AlAs(110) surface without adsorbates, neutral Si atom on As's site, 1.36 nm² cell by RPBE//r²SCAN+rVV10 (remark: r2SCAN+rVV10 missed its lab check; includes a rearrangement of the surface) -> segregation energy from the sixth atomic layer to the second atomic layer, negative if favourable -0.11 eV